DFT results

| Crystal | Space group | Theory | Result |
|---|---|---|---|
| Sc3GaN | Pm-3m | DFT-PBEsol | formation energy -1.26 eV/atom |
| TaPt | P4/mmm, No. 123 | hybrid DFT (HSE06) | volume 16.0 Å³/atom |